compound	space group	system	method	result
LaLuSc2O6	I-42m, #121	-	SevenNet-0 (machine-learned potential)	volume 12.8 Å³ per atom
MnFe2Ni3	P4/mmm	-1% biaxial strain in the (001) plane	PBEsol	net moment 1.26 μB per atom
Pb2SnZrO6	Fm-3m, #225	-	mBJ	hole mass (harmonic mean over directions) 0.660 m_e
HfSSe	-	sheet	PBE	ionization potential 5.78 eV